α-gallium mononitride, point defect Ta_i, net spin 0 μB at charge +5 and 1 μB at charge +4
functional: HISS
remark: the same atoms are lower as another defect; an unsure charge correction
mass-weighted displacement ΔQ between the charge states (+5/+4): 2.58 amu^½ Å
largest displacement of an atom between the charge states (+5/+4): 0.14 Å

indium gallium zinc oxide (space group P2/m), (W_In + Zn_Ga) complex, with its cations ordered, on the In site with 6 O neighbours at a mean 2.19 Å, net spin 1 μB at charge +1 and 2 μB at charge 0, in a metastable form at charge +1
functional: DD-r2SCAN
mass-weighted displacement ΔQ between the charge states (+1/0): 1.90 amu^½ Å
largest displacement of an atom between the charge states (+1/0): 0.13 Å

4H-SiC (space group P63mc), Mg on Si's site next to Si on C's site, on the hexagonal site of Si and the quasi-cubic site of C, net spin 1 μB at charge +1 and 0 μB at charge 0, in a metastable form at charge 0
functional: HISS
remark: it has rearranged away from the named sites; one charge is never the lowest (negative U)
mass-weighted displacement ΔQ between the charge states (+1/0): 3.68 amu^½ Å
largest displacement of an atom between the charge states (+1/0): 0.51 Å

c-boron nitride, point defect B_i, net spin 1 μB at charge +2 and 0 μB at charge +1
functional: HISS
remark: one charge is never the lowest (negative U)
mass-weighted displacement ΔQ between the charge states (+2/+1): 3.97 amu^½ Å
largest displacement of an atom between the charge states (+2/+1): 0.88 Å

cubic diamond (carbon), (Al_C + H_i) complex, net spin 0 μB at charge 0 and 1 μB at charge -1
functional: HSE
remark: the pair isn't bound at some charges
mass-weighted displacement ΔQ between the charge states (0/-1): 2.70 amu^½ Å
largest displacement of an atom between the charge states (0/-1): 1.09 Å

HfO2 (space group Pca21), interstitial O, net spin 1 μB at charge +1 and 0 μB at charge 0
functional: DD-r2SCAN
remark: one charge is never the lowest (negative U)
mass-weighted displacement ΔQ between the charge states (+1/0): 3.16 amu^½ Å
largest displacement of an atom between the charge states (+1/0): 0.22 Å

chlorine interstitial close to the amorphous HfO2/amorphous InGaZn4O7 interface, 3.2 Å into the amorphous InGaZn4O7 from interface 2, bonded to 3 Hf + 1 In + 1 Zn at charge +3, bonded to 2 Zn at charge -1
functional: HSE
remark: one site in one model; a metastable level; the glass itself may hold the carrier; not converged with the cell's size; this method missed its lab check; includes rebonding
mass-weighted displacement ΔQ between the charge states (+1/0): 6.3 amu^½ Å

monoclinic zirconium(IV) oxide, point defect Ta_Zr, net spin 0 μB at charge +1 and 1 μB at charge 0
functional: HSE
mass-weighted displacement ΔQ between the charge states (+1/0): 1.26 amu^½ Å
largest displacement of an atom between the charge states (+1/0): 0.11 Å

alpha-quartz silicon(IV) oxide, (S_O + Sn_Si) complex, net spin 1 μB at charge +1 and 0 μB at charge 0
functional: HSE
mass-weighted displacement ΔQ between the charge states (+1/0): 4.24 amu^½ Å
largest displacement of an atom between the charge states (+1/0): 0.30 Å

sapphire (aluminum(III) oxide), point defect Mo_Al, net spin 1 μB at charge -2 and 0 μB at charge -3
functional: DD-r2SCAN
mass-weighted displacement ΔQ between the charge states (-2/-3): 1.10 amu^½ Å
largest displacement of an atom between the charge states (-2/-3): 0.08 Å

cubic yttrium sesquioxide, point defect N_O, net spin 1 μB at charge +4 and 2 μB at charge +3, in a metastable form at charge +3
functional: r²SCAN
remark: it has rearranged away from the named sites; one charge is never the lowest (negative U); a lower electronic state was found
mass-weighted displacement ΔQ between the charge states (+4/+3): 2.75 amu^½ Å
largest displacement of an atom between the charge states (+4/+3): 0.16 Å

In vacancy near the Al2O3/As-terminated In0.5Ga0.5As(001) interface, 5.4 Å into the In0.5Ga0.5As from interface 2, the lower As-terminated (001) face of In0.5Ga0.5As against Al2O3, at a site bonded to 4 As
functional: HSE
remark: one site in one model; the defect moves or rebonds away from this site; this method missed its lab check; includes rebonding
mass-weighted displacement ΔQ between the charge states (+1/-1): 33.4 amu^½ Å

cubic BAs (space group F-43m), As on B's site, net spin 1 μB at charge +1 and 0 μB at charge 0
functional: HSE
mass-weighted displacement ΔQ between the charge states (+1/0): 0.68 amu^½ Å
largest displacement of an atom between the charge states (+1/0): 0.04 Å

zinc-blende InP (space group F-43m), interstitial In, net spin 0 μB at charge +3 and 1 μB at charge +2
functional: DD-r2SCAN
mass-weighted displacement ΔQ between the charge states (+3/+2): 1.38 amu^½ Å
largest displacement of an atom between the charge states (+3/+2): 0.06 Å

w-aluminium nitride, (C_N + V_Al) complex, net spin 0 μB at charge 0 and 1 μB at charge -1, in a metastable form at charge 0
functional: DD-r2SCAN
remark: one charge is never the lowest (negative U); the same atoms are lower as another defect; a lower electronic state was found
mass-weighted displacement ΔQ between the charge states (0/-1): 1.01 amu^½ Å
largest displacement of an atom between the charge states (0/-1): 0.08 Å

tetragonal rutile tin(IV) oxide, point defect Mg_Sn, net spin 1 μB at charge -1 and 0 μB at charge -2
functional: HSE
mass-weighted displacement ΔQ between the charge states (-1/-2): 3.01 amu^½ Å
largest displacement of an atom between the charge states (-1/-2): 0.17 Å

B4 zinc monoxide, point defect Se_O, net spin 1 μB at charge +1 and 0 μB at charge 0
functional: HSE
mass-weighted displacement ΔQ between the charge states (+1/0): 2.24 amu^½ Å
largest displacement of an atom between the charge states (+1/0): 0.17 Å

anatase (titanium(IV) oxide), point defect N_O, net spin 2 μB at charge +3 and 1 μB at charge +2, in a metastable form at charge +3
functional: HSE
remark: one charge is never the lowest (negative U)
mass-weighted displacement ΔQ between the charge states (+3/+2): 4.93 amu^½ Å
largest displacement of an atom between the charge states (+3/+2): 0.81 Å

β-gallium sesquioxide, (N_O + V_O) complex, on the O site with 4 Ga neighbours at a mean 2.01 Å and the O site with 3 Ga neighbours at a mean 1.87 Å, net spin 0 μB at charge +3 and 1 μB at charge +2
functional: DD-r2SCAN
remark: the pair isn't bound at some charges
mass-weighted displacement ΔQ between the charge states (+3/+2): 4.34 amu^½ Å
largest displacement of an atom between the charge states (+3/+2): 0.58 Å

diamond cubic Si (space group Fd-3m), O on Si's site, net spin 0 μB at charge 0 and 1 μB at charge -1
functional: DD-r2SCAN
remark: it has rearranged away from the named sites
mass-weighted displacement ΔQ between the charge states (0/-1): 2.02 amu^½ Å
largest displacement of an atom between the charge states (0/-1): 0.16 Å

near-interface O interstitial in the o-Hf0.5Zr0.5O2(100)/a-Al2O3 stack, 0.6 Å into the orthorhombic Hf0.5Zr0.5O2 from interface 1, bonded to 1 Al + 1 Hf + 1 O + 1 Zr at charge +2, bonded to 1 Al + 1 Hf + 1 Zr at charge -2
functional: HSE
remark: one site in one model; the defect moves or rebonds away from this site; this method missed its lab check; includes rebonding
mass-weighted displacement ΔQ between the charge states (+2/0): 18.5 amu^½ Å

rutile GeO2 (space group P42/mnm), Mo on Ge's site, net spin 2 μB at charge 0 and 3 μB at charge -1
functional: HSE
mass-weighted displacement ΔQ between the charge states (0/-1): 0.86 amu^½ Å
largest displacement of an atom between the charge states (0/-1): 0.07 Å

zircon (ZrSiO4), point defect N_O, net spin 0 μB at charge +5 and 1 μB at charge +4, in a metastable form at charge +4
functional: r²SCAN
remark: it has rearranged away from the named sites; the same atoms are lower as another defect; an unsure charge correction
mass-weighted displacement ΔQ between the charge states (+5/+4): 9.74 amu^½ Å
largest displacement of an atom between the charge states (+5/+4): 1.32 Å

beta-trisilicon tetranitride, (Al_Si + Si_N) complex, on the N site with 3 Si neighbours at a mean 1.74 Å, net spin 0 μB at charge 0 and 1 μB at charge -1, in a metastable form at charge 0
functional: HSE
remark: one charge is never the lowest (negative U); the pair isn't bound at some charges
mass-weighted displacement ΔQ between the charge states (0/-1): 2.70 amu^½ Å
largest displacement of an atom between the charge states (0/-1): 0.35 Å

disilicon dinitride oxide (space group Cmc2_1), substitutional vanadium on the Si site, net spin 2 μB at charge -1 and 3 μB at charge -2
functional: HISS
mass-weighted displacement ΔQ between the charge states (-1/-2): 2.20 amu^½ Å
largest displacement of an atom between the charge states (-1/-2): 0.35 Å